HISS predicts that monoclinic AlGa₂InN₂Sb₂ [Pm] has a computed band gap of 0.0 eV. hybrid DFT (HSE06) predicts that cubic RuTaWV [F4̄3m] has a computed band gap of 0.0 eV.